| Compound | Symmetry | Theory | Result | observed |
|---|---|---|---|---|
| MgCN2 | F222, orthorhombic | r2SCAN | ΔE_f -0.65 eV per atom | MgCN2 (R-3m): formation enthalpy -61 kcal/mol (298 K) |
| ZrRb2Se3 | Cmcm, orthorhombic | r²SCAN+rVV10 | magnetic moment per atom 0.00 Bohr magnetons per atom | - |